First-principles data

hydroxylated monoclinic HfO2(-111) surface (2.3 terminal OH/nm², 2.3 bridging OH/nm²), F atom (bonded to Hf; one of 2 alike) of intact adsorbed HfF4, coverage 0.76 per nm²
functional: PBEsol ΔSCF on r²SCAN+rVV10 geometries
remark: its lab check passed, but had no case like this
E_B(F 1s) (adsorbate-free surface E_vac = 0, calibrated to one experimental line): 689.36 eV

F/a-Al2O3 at 7.2 F atoms nm⁻², surface F atom (bonded to Al, and to Hf of the adsorbate; 0.2 Å below the adsorbate-free surface's top heavy atom) beside intact adsorbed HfCl4, coverage 0.90 per nm²
functional: PBEsol ΔSCF on r²SCAN+rVV10 geometries
remark: its lab check passed, but had no case like this; one small patch, and a learned potential made the glass; the surface is metastable, as it has a lower form; at best metastable, as a reacted form is lower
E_B(F 1s) (adsorbate-free surface E_vac = 0, calibrated to one experimental line): 692.49 eV